| Compound | Symmetry | System | Method | Result |
|---|---|---|---|---|
| AlIrRuTi | F4̄3m | (110) surface, 12.8 Å thin film | r2SCAN meta-GGA | mean nearest-neighbour distance 2.577 Å; geometric slab thickness excluding atomic radii 10.94 Å; minimum distance between any two atoms 2.491 Å |
| tristrontium dibismuthide | P3̄m1 | (112̄0) surface, 5.6 Å thin film | HSE06 hybrid DFT | mean nearest-neighbour distance 3.394 Å; geometric slab thickness excluding atomic radii 3.060 Å; minimum distance between any two atoms 3.383 Å |
| Au4Ag4Sn | I4/mmm | (110) surface, 12.6 Å film | r2SCAN meta-GGA | mean nearest-neighbour distance 2.876 Å; geometric slab thickness excluding atomic radii 10.61 Å; minimum distance between any two atoms 2.838 Å |
| NaO | Cmce | (110) surface, 6.4 Å film | HSE06 hybrid DFT | mean nearest-neighbour distance 1.880 Å; geometric slab thickness excluding atomic radii 5.063 Å; minimum distance between any two atoms 1.495 Å |
| PtRb₄As₂ | R3̄m | (112̄0) surface, 14.5 Å thin film | r2SCAN meta-GGA | mean nearest-neighbour distance 2.975 Å; geometric slab thickness excluding atomic radii 11.77 Å; minimum distance between any two atoms 2.322 Å |
| MgCa₄ | I4/m | (110) surface, 13.6 Å thin film | r2SCAN meta-GGA | mean nearest-neighbour distance 3.444 Å; geometric slab thickness excluding atomic radii 11.62 Å; minimum distance between any two atoms 3.426 Å |
| Au₄MnY | - | (110) thin film, thickness of about 8 Å, with substitution of the outermost Au by Ag | DFT (PBEsol) | mean nearest-neighbour distance 2.780 Å; geometric thickness (center to center of the outermost atoms) 5.302 Å; dNN between a substituted site and the rest of the film 2.760 Å |
| CrMoNb₆ | I4/mmm | (100) surface, 4.5 Å thin film | DFT (PBEsol) | mean nearest-neighbour distance 2.558 Å; geometric slab thickness excluding atomic radii 2.223 Å; minimum distance between any two atoms 2.429 Å |
| Ni₂Fe | P6̄2m | (101̄0) surface, 11.7 Å thin film | DFT (PBEsol) | mean nearest-neighbour distance 2.362 Å; geometric slab thickness excluding atomic radii 9.875 Å; minimum distance between any two atoms 2.334 Å |
| Sn₄Rh₃ | - | (100) thin film, thickness of about 12 Å, with substitution of the outermost Rh by Cu | DFT (PBEsol) | mean nearest-neighbour distance 2.612 Å; geometric thickness (center to center of the outermost atoms) 10.88 Å; dNN between a substituted site and the rest of the film 2.556 Å |
| Co₂Nb | P6₃/mmc | (101̄0) surface, 12.2 Å thin film | DFT (PBEsol) | mean nearest-neighbour distance 2.433 Å; geometric slab thickness excluding atomic radii 10.92 Å; minimum distance between any two atoms 2.238 Å |
| ThNiPb | F-43m | (110) surface, 9.3 Å film | r2SCAN meta-GGA | mean nearest-neighbour distance 2.673 Å; geometric slab thickness excluding atomic radii 7.410 Å; minimum distance between any two atoms 2.553 Å |
| PdAl4Si | I41/amd | (110) surface, 10.5 Å film | r2SCAN meta-GGA | mean nearest-neighbour distance 2.517 Å; geometric slab thickness excluding atomic radii 8.601 Å; minimum distance between any two atoms 2.453 Å |
| InRu₄Hf₅ | P4/mmm | (110) surface, 9.0 Å thin film | r2SCAN meta-GGA | mean nearest-neighbour distance 2.741 Å; geometric slab thickness excluding atomic radii 7.053 Å; minimum distance between any two atoms 2.594 Å |
| Al₃NiY | Pnma | (010) surface, 8.0 Å thin film | r2SCAN meta-GGA | mean nearest-neighbour distance 2.509 Å; geometric slab thickness excluding atomic radii 6.186 Å; minimum distance between any two atoms 2.336 Å |
| La₂MgP₂ | P4/mbm | (100) surface, 11.5 Å thin film | r2SCAN meta-GGA | mean nearest-neighbour distance 2.829 Å; geometric slab thickness excluding atomic radii 10.04 Å; minimum distance between any two atoms 2.691 Å |